formula; case; method; remark; core-level Mo 3d5/2 binding energy (from the Fermi level, calibrated to one measured line) [eV]; core-level Mo 3d5/2 binding-energy shift (relative to the substrate's own line) [eV]; initial-state part of the Mo 3d5/2 shift (relative to the substrate's own line) [eV]; final-state (screening) part of the Mo 3d5/2 shift (relative to the substrate's own line) [eV]
adsorbate-free Mo(110); "surface Mo atom (bonded to 10 Mo, and to O and Mo of the adsorbate; level with the adsorbate-free surface's top heavy atom; one of 2 alike) beside reacted MoO2Cl2 (split into ClMo (on Mo), 2 × O (on Mo) and Cl (on Mo)), coverage 0.89 × 10¹⁴ cm⁻²"; r2SCAN ΔSCF on r2SCAN+rVV10 geometries; "its lab check passed, but had no case like this; other products may be lower"; 227.65; -0.25; -0.27; 0.02